Compound	Space group	Theory	Remark	Highest Γ-point phonon frequency [cm⁻¹]
rhombohedral LiHF₂	R-3m, no. 166	DFT-PBEsol	without LO-TO splitting	1773